r²SCAN+rVV10 predicts that C$_{14}$H$_{12}$ClCoN$_{11}$ (P2$_{1}$) has a mean Bader atomic volume of cobalt of 9.5 Å^3, a mean Bader atomic volume of carbon of 9.0 Å^3, a mean Bader atomic volume of nitrogen of 14.8 Å^3, a mean Bader atomic volume of hydrogen of 5.3 Å^3 and a mean Bader atomic volume of chlorine of 34.2 Å^3.
r²SCAN+rVV10 predicts that Tl$_{2}$PbZrSe$_{4}$ (C2/c) has a mean Bader atomic volume of thallium of 30.0 Å^3, a mean Bader atomic volume of lead of 25.1 Å^3, a mean Bader atomic volume of zirconium of 13.9 Å^3 and a mean Bader atomic volume of selenium of 31.5 Å^3.
r²SCAN+U predicts that Sr2MnSi2O7 (P-421m) has a mean Bader atomic volume of strontium of 17.4 Å^3, a mean Bader atomic volume of manganese of 12.1 Å^3, a mean Bader atomic volume of silicon of 2.9 Å^3 and a mean Bader atomic volume of oxygen of 16.9 Å^3.
DFT-r2SCAN gives TiCuGeAs (P4/nmm) a mean Bader atomic volume of titanium of 10.5 Å^3, a mean Bader atomic volume of copper of 12.0 Å^3, a mean Bader atomic volume of germanium of 17.8 Å^3 and a mean Bader atomic volume of arsenic of 20.3 Å^3.
DFT-r2SCAN gives ordered Mg$_{0.5}$Cd$_{0.5}$S (R$\bar{3}$m) a mean Bader atomic volume of magnesium of 5.8 Å^3, a mean Bader atomic volume of cadmium of 16.0 Å^3 and a mean Bader atomic volume of sulfur of 27.1 Å^3.
DFT-r2SCAN gives LiAg$_{2}$PO$_{4}$ (I$\bar{4}$) a mean Bader atomic volume of lithium of 2.9 Å^3, a mean Bader atomic volume of silver of 18.6 Å^3, a mean Bader atomic volume of phosphorus of 2.8 Å^3 and a mean Bader atomic volume of oxygen of 13.8 Å^3.
r²SCAN+rVV10 predicts that CrPHS (R3m) has a mean Bader atomic volume of chromium of 8.9 Å^3, a mean Bader atomic volume of phosphorus of 15.4 Å^3, a mean Bader atomic volume of hydrogen of 8.7 Å^3 and a mean Bader atomic volume of sulfur of 21.1 Å^3.
DFT-r2SCAN gives Y$_{5}$ScAu$_{6}$ (Immm) a mean Bader atomic volume of yttrium of 15.5 Å^3, a mean Bader atomic volume of scandium of 11.5 Å^3 and a mean Bader atomic volume of gold of 30.0 Å^3.
DFT-r2SCAN gives Cu$_{2}$SiSe$_{3}$ (Imm2) a mean Bader atomic volume of copper of 14.9 Å^3, a mean Bader atomic volume of silicon of 10.7 Å^3 and a mean Bader atomic volume of selenium of 27.9 Å^3.
r²SCAN+U predicts that LiCa2Mn2Si5O14(OH) (P-1) has a mean Bader atomic volume of lithium of 3.3 Å^3, a mean Bader atomic volume of calcium of 11.8 Å^3, a mean Bader atomic volume of manganese of 10.0 Å^3, a mean Bader atomic volume of hydrogen of 1.1 Å^3, a mean Bader atomic volume of silicon of 2.8 Å^3 and a mean Bader atomic volume of oxygen of 15.6 Å^3.
DFT-r2SCAN predicts that Y$_{2}$V$_{4}$Al$_{3}$C$_{3}$ (C2/c) has a mean Bader atomic volume of yttrium of 14.2 Å^3, a mean Bader atomic volume of vanadium of 10.7 Å^3, a mean Bader atomic volume of aluminum of 20.6 Å^3 and a mean Bader atomic volume of carbon of 12.6 Å^3.
DFT-r2SCAN predicts that La$_{3}$YAl$_{2}$ (Pmc2$_{1}$) has a mean Bader atomic volume of lanthanum of 28.1 Å^3, a mean Bader atomic volume of yttrium of 22.4 Å^3 and a mean Bader atomic volume of aluminum of 36.4 Å^3.
DFT-r2SCAN predicts that NiSn (Pbam) has a mean Bader atomic volume of nickel of 13.3 Å^3 and a mean Bader atomic volume of tin of 19.4 Å^3.
r²SCAN+rVV10 gives CsHfS$_{3}$ (C2/c) a mean Bader atomic volume of cesium of 36.8 Å^3, a mean Bader atomic volume of hafnium of 12.5 Å^3 and a mean Bader atomic volume of sulfur of 31.6 Å^3.
DFT-r2SCAN predicts that CaRuZn$_{3}$ (Cmcm) has a mean Bader atomic volume of calcium of 14.0 Å^3, a mean Bader atomic volume of ruthenium of 20.8 Å^3 and a mean Bader atomic volume of zinc of 17.8 Å^3.
r²SCAN+U gives FeAsO$_{4}$ (P$\bar{1}$) a mean Bader atomic volume of iron of 8.8 Å^3, a mean Bader atomic volume of arsenic of 7.6 Å^3 and a mean Bader atomic volume of oxygen of 16.0 Å^3.